First-principles data

formula & symmetry & measured & functional & result \\
\hline
MnRh & Pm-3m & MnRh (tetragonal CuAu (L1_0) type, P4/mmm): ordered moment 2.3 μB (for Mn, 77 K, neutron diffraction) & PBEsol & electronic DOS in a window of about ±0.2 eV centered on the Fermi energy 0.763 states/eV per atom; average v$_{F}$ 4.139 10⁵ m/s; electron spin polarization in an energy window around E$_{F}$ 76.71 %; largest single-site spin moment (m$_{max}$) 3.428 Bohr magnetons \\
La$_{2}$RhSe & R$\bar{3}$m, rhombohedral & - & MACE-MPA-0 (machine-learned potential) & elastic tensor component C$_{44}$ 20.83 GPa; Voigt-Reuss-Hill Poisson ratio ν$_{VRH}$ 0.344; longitudinal wave velocity of the polycrystalline aggregate 3.563 km s⁻¹; isotropic aggregate V$_{S}$ 1.739 km s⁻¹; Debye temperature derived from elastic moduli 190.8 K \\